Calculated properties

Crystal	Space group	System	Method	Surface energy γ [J m-2]
γ2-Al$_{8}$Mn$_{5}$	R3m	(10-11) face	r²SCAN	1.35
Li2PtAl2	P-3m1	(01-12) surface	r²SCAN	0.40
triclinic Hf$_{5}$Mg$_{2}$O$_{12}$	P1	(111) face	r²SCAN	1.20
tetragonal Ba$_{3}$Lu$_{2}$O$_{6}$	I4/mmm	(102) face	r²SCAN	0.81
hexagonal GaIn$_{3}$Ni$_{8}$TaTe$_{8}$	P6$_{3}$/mmc	(0001) face, without spin polarization	r2SCAN+rVV10	0.91
BeMo2O4	Pnma	(101) surface	r2SCAN+U	1.90
cubic S$_{4}$TaTl$_{3}$	I-43m	(100) face	r²SCAN	0.19
orthorhombic BiCaSn$_{2}$	Cmcm	(021) face	r2SCAN+rVV10	0.58
monoclinic As$_{7}$Ba$_{2}$Br	P2$_{1}$/m	(001) face	r²SCAN	0.20
CsCl-type BeCu	-	(211) face	r²SCAN	2.18
Heusler AlRu$_{2}$Ta	Fm-3m	(331) face	r²SCAN	3.26
orthorhombic Al$_{12}$Ba$_{3}$S$_{20}$	Pmn2$_{1}$	(010) face	r²SCAN	0.58